Calculated properties

formula & space group & theory & remark & alloy formation enthalpy from the R$\bar{3}$m parent compounds UO$_{2}$Cl$_{2}$ and US$_{2}$Cl$_{2}$ [meV per atom] \\
\hline
rhombohedral U$_{2}$S$_{3}$OCl$_{4}$ & R3m & MS2 & doubtful: it includes the strain energy of another functional's geometry & 6.557 \\